Calculated properties

Q: What does PBEsol+DMFT give for RhFeLaSi2 (space group No. 22)?
A: The maximum long-time d-shell magnetic moment in the paramagnetic phase is 0.242 Bohr magnetons, the largest equal-time local magnetic moment of any d shell is 1.745 Bohr magnetons and the mass enhancement factor is 1.232.

Task: estimate the r2SCAN meta-GGA result for Al3P2As (space group No. 21).
Answer: density ρ 2.831 g cm⁻³, average distance from each atom to its closest neighbor 2.389 Å, lattice constant a 5.544 Å, lattice parameter b 16.63 Å, unit-cell parameter c 5.544 Å and avg. NN distance at the Al site (4 neighbors) 2.401 Å

As measured, unstrained BaO (NaCl type, Fm-3m) has a smallest direct gap of 3.98 eV (single crystal, 2 K, direct gap at X point).
Q: What does HSE06 hybrid DFT give for rock salt BaO (space group No. 225) (+1.5% shear, axes [001] and [110])?
A: The calculated direct band gap is 3.326 eV, the strain energy is 0.406 meV/atom and the shear stress τ is 0.554 GPa.

Task: estimate the r2SCAN meta-GGA result for In3BP4 (space group No. 160) (remark: without LO-TO splitting).
Answer: highest-frequency Γ mode without LO–TO splitting 716 cm⁻¹